Formula, Symmetry, Case, Method, Remark, Result
monoclinic hafnium dioxide, -, "F_O-In_Hf pair, charge +1, spin 1/2, on the O site with 3 Hf at a mean 2.08 Å, about C1 symmetry, nucleus: Hf with 7 O at 2.04 to 2.20 Å, 2.14 Å from the atom with the most spin", DD-PBE0 on HSE06 geometries, -, atomic spin population (Voronoi partitioning) -0.015 electrons
4H-SiC, P63mc, "F on C's site next to vanadium (V, which isn't a vacancy) on Si's site, 4H polytype, charge 0, spin 1, on the hexagonal site of Si and the quasi-cubic site of C, about Cs symmetry, nucleus: Si with 4 C at 1.87 to 1.90 Å, 3.16 Å from the atom with the most spin, mean of 2 alike", r²SCAN on HSE06 geometries, -, atomic spin population (Voronoi partitioning) 0.007 electrons
hexagonal La2O3, P-3m1, "Hf on La's site next to interstitial O, charge +2, spin 1/2, about C1 symmetry, nucleus: Hf with 6 O at 2.05 to 2.27 Å, part of the defect, 3.2 Å from the atom with the most spin", HSE06, -, atomic spin population (Voronoi partitioning) -0.011 electrons; d-projected spin magnetization within the atom's PAW sphere -0.008 electrons
cubic Y2O3, Ia-3, "Zn on Y's site, charge +2, spin 3/2, on the Y site with 6 O at a mean 2.28 Å, about C3 symmetry, nucleus: Y with 6 O at 2.20 to 2.39 Å, 2.39 Å from the atom with the most spin, mean of 3 alike", HSE06, "a lower, rearranged state exists; the ground state is unsure", atomic spin population (Voronoi partitioning) -0.006 electrons; local s-channel spin population (PAW-sphere projection) -0.002 electrons; d-projected spin magnetization within the atom's PAW sphere -0.006 electrons; N_f↑ − N_f↓ in the atom's PAW sphere 0.002 electrons
wurtzite aluminium nitride, P63mc, "Sc_Al-Zr_Al pair, charge 0, spin 1/2, about C1 symmetry, nucleus: Sc with 4 N at 2.05 to 2.10 Å, part of the defect, 3.02 Å from the atom with the most spin", r²SCAN on HSE06 geometries, -, atomic spin population (Voronoi partitioning) 0.287 electrons
alpha-aluminium oxide, -, "Sc_Al, charge +1, spin 1/2, about C1 symmetry, nucleus: Sc with 6 O at 1.98 to 2.12 Å, part of the defect, 4.29 Å from the atom with the most spin", PBEsol on HSE06 geometries, -, atomic spin population (Voronoi partitioning) 0.002 electrons
diamond cubic elemental silicon, -, "Te_Si-F_i pair, charge 0, spin 1/2, about C3v symmetry, nucleus: Si with 1 F at 1.72 Å, 3 Si at 2.36 Å and 1 Te at 2.90 Å, 4.5 Å from the atom with the most spin", r²SCAN on HSE06 geometries, the cell is far too small for this state; sensitive to the k-mesh, atomic spin population (Voronoi partitioning) 0.005 electrons
hexagonal gallium(III) nitride, -, "Fe_Ga-P_N pair, charge 0, spin 5/2, about C3v symmetry, nucleus: Fe with 3 N at 1.95 Å and 1 P at 2.25 Å, part of the defect and with the most spin", r²SCAN on HSE06 geometries, -, atomic spin population (Voronoi partitioning) 3.860 electrons